Calculated properties

Compound  System  Theory  Remark  Result
bare a-InGaZnO$_4$  surface Ga atom (bonded to 4 O, and to C of the adsorbate; 0.9 Å below the adsorbate-free surface's top heavy atom) beside intact adsorbed MgCp2, areal coverage of 0.86 per square nanometer  HSE06 ΔSCF on r²SCAN+rVV10 geometries  its lab check passed, but had no case like this; one small patch, and a learned potential made the glass; partly dissociated, with a bond stretched by over 18%; at best metastable, as a reacted form is lower  ΔE$_B$(Ga 2p3/2) relative to the substrate line -0.20 eV
bare GaAs(110)  surface Ga atom (bonded to 3 As, and to N of the adsorbate; 0.1 Å below the adsorbate-free surface's top heavy atom; one of 2 alike) beside the adsorbed product of the step Hf(NMe2)4 → Hf(NMe2)3* + NMe2*, coverage 0.74 per nm²  PBEsol ΔSCF on r²SCAN+rVV10 geometries  its lab check passed, but had no case like this; the product may have lower forms  ΔE$_B$(Ga 2p3/2) relative to the substrate line -0.21 eV
GaN(10$\bar{1}$0) with 1 ML of OH on Ga and 1 ML of H on N (1 ML = one per top-layer atom of that element)  surface Ga atom (bonded to 4 N; 2.6 Å below the surface's top heavy atom; one of 6 alike)  PBEsol ΔSCF on r²SCAN+rVV10 geometries  its lab check passed, but had no case like this  ΔE$_B$(Ga 2p3/2) relative to the substrate line 0.23 eV
α-cristobalite SiO2(101) with 4.9 single silanols per nm²  Ga atom (in C2H6GaO3; bonded to 2 C, and to 2 O of the surface) of the adsorbed product of the step O-GaMe2* + O3 → O-GaMe(CH2-OOOH)* (earlier: GaMe3 binds at O-H and loses Me as CH4), coverage 0.61 per nm²  PBEsol ΔSCF on r²SCAN+rVV10 geometries  not checked against measurements; the product may have lower forms  ΔE$_B$(Ga 2p3/2) with Ga bonded to 3 C in gas-phase GaMe3 as zero 0.09 eV
F-terminated Si(100)-(2×1) (one F per dimer atom)  Ga atom (in C4H10Ga; bonded to 2 C, and to F of the surface) of reacted GaEt3 (split into C4H10FGa (with F from the slab, with no bond to the surface) and C2H5 (on Si)), areal coverage of 0.85 per square nanometer  PBEsol ΔSCF on r²SCAN+rVV10 geometries  not checked against measurements; other products may be lower  core-level Ga 2p3/2 binding-energy shift (relative to Ga bonded to 3 C in gaseous GaEt3) 0.69 eV
clean α-Al$_2$O$_3$(0001) slab  Ga atom (in CH3Ga; bonded to C, and to 3 O of the surface) of reacted GaMe3 (split into CH3Ga (on O) and 2 × CH3 (on Al)), areal coverage of 0.73 per square nanometer  r²SCAN ΔSCF on r²SCAN+rVV10 geometries  not checked against measurements; other products may be lower  ΔE$_B$(Ga 2p3/2) with Ga bonded to 3 C in gas-phase GaMe3 as zero -0.24 eV; initial-state part of the Ga 2p3/2 shift (relative to Ga bonded to 3 C in gaseous GaMe3) 0.54 eV; final-state (screening) part of the Ga 2p3/2 shift (relative to Ga bonded to 3 C in gaseous GaMe3) -0.78 eV